Li5AsSe4Cl2 in Amm2 / r2SCAN+rVV10 / modulus of rigidity 16 GPa / elastic modulus (E) 41 GPa